Simulation summary

With HSE, we obtain for p-type conduction in orthorhombic Ge3Ru2 a Seebeck coefficient (1e+18 cm⁻³ doping, 300 K) of 321 μV/K, a Seebeck coefficient (1e+19 cm⁻³ doping, 300 K) of 141 μV/K and a Seebeck coefficient (1e+20 cm⁻³ doping, 300 K) of 43 μV/K.